First-principles data

formula, space group, system, method, remark, result
CdPbO2, -, "sheet, +1% biaxial strain in its plane", DFT (PBEsol), doubtful, ionization energy 3.96 eV
ordered AlP0.5As0.5, P-4m2, biaxially strained by -2.4% in the (001) plane, DFT (PBE), -, lattice constant a 3.877 Å; lattice constant c 5.742 Å; density 3.075 g/cm³; mean distance to the nearest neighbour 2.397 Å; shortest distance from As to its first shell of neighbours 2.443 Å; longest distance from As to its first shell of neighbours 2.443 Å